Q: What does rev-vdW-DF2 give for the reaction MoO2(acac)2* → MoO(acac)2* + O* on Mo(321) precovered with 5.4 CH3 per nm² (1.67 nm² cell, acac: acetylacetonate) (remark: this method missed its lab check on clean surfaces' barriers; the layer rearranges into a higher form than its reference, and a lower one may exist; the barrier may be far too high, as the path may not begin at the reactant's lowest pose; the search may have missed a lower arrangement of the layer)?
A: The activation energy (Ea) relative to the adsorbed reactant state is 1.57 eV.